Computed values

Ga7AlAs8 (F-43m), Pb on Ga's site, an ordered alloy, on the 4a site with 4 As neighbours at a mean 2.46 Å by DD-RSH-CAM => nearest-neighbour distance dNN of Pb (neighbour: As), charge +1 2.64 Å, Pb displacement from the ideal lattice site, charge state +1 0.05 Å, nearest-neighbour distance dNN of Pb (neighbour: As), charge 0 2.69 Å, Pb displacement from the ideal lattice site, charge state 0 0.04 Å, nearest-neighbour distance dNN of Pb (neighbour: As), charge -1 2.78 Å, Pb displacement from the ideal lattice site, charge state -1 0.59 Å